We ran HSEsol on AlGa3Sn4S4 (aluminum gallium tin sulfide) [Pm] and found that its theoretical band gap is 0.00 eV.
We ran hybrid DFT (HSE06) on VNi3Se4 (vanadium nickel selenide) [P-43m] and found that its theoretical band gap is 0.00 eV.
When InGa2Al3N6 (indium gallium aluminum nitride) [P3m1] (biaxially strained by -2.25% in the (0001) plane) is calculated with GW (G0W0 from PBE), the theoretical smallest direct gap is 2.128 eV.
We ran DFT (PBEsol) on intermetallic Ti3Mo13 [Amm2] and found that its density of states within about 0.4 eV of the Fermi level is 0.645 states/eV per atom.
We ran rVV10 on PbSiAs2 [P3m1] and found that its density of states within about 0.2 eV of the Fermi level is 0.354 states/eV per atom and its mean Fermi velocity is 6.548 10⁵ m/s.
When intermetallic CeAu4ZnGa [P42/mmc] is calculated with DFT (PBEsol), the density of states within about 0.4 eV of the Fermi level is 1.578 states/eV per atom, the spin polarisation near the Fermi level is 38.78 %, the largest spin moment on one atom is 0.452 μB and the energy relative to the I-4m2 order is 4.492 meV/atom.
When Ni8As2P [C2/m] is calculated with HISS, the density of states within about 0.4 eV of the Fermi level is 0.289 states/eV per atom.
When hexagonal SrNiO3 [P63/mmc] (under uniaxial strain of +3% in the [1-100] direction) is calculated with DFT (PBEsol) (remark: doubtful), the hole mass (harmonic mean over directions) is 3.438 m_e.
When beta-LiVPO5 is calculated with DFT (r2SCAN), the volume is 10.4 Å³ per atom.
We ran PET-OMAD-S+D3(BJ) (machine-learned potential) on Ag2LiSbSe4 [I-42m] and found that its elastic constant C44 is 17.62 GPa, its Poisson's ratio (Hill average) is 0.376, its longitudinal speed of sound in a polycrystal is 3.202 km/s, its transverse speed of sound in a polycrystal is 1.428 km/s and its elastic Debye temperature is 163.9 K.
When Cd3ZnS4 (cadmium zinc sulfide) [R-3m] is calculated with DFT (LDA), the theoretical band gap is 0.00 eV.
When Cd2SSe [Pmmn] is calculated with hybrid DFT (HSE06), the theoretical smallest direct gap is 0.795 eV.